compound; symmetry; case; method; density of states within about 0.2 eV of the Fermi energy [states/eV per atom]
(100) Zr2Au surface; I4/mmm; film thickness 5.0 Å; PBE; 1.419